Simulation summary

1. FMgNZn in Imma, No. 74: HSE06 hybrid DFT energy of formation -1.44 eV/atom
2. AgAs2LiTe4 in C2/m, No. 12: r2SCAN+rVV10 energy of formation -0.20 eV/atom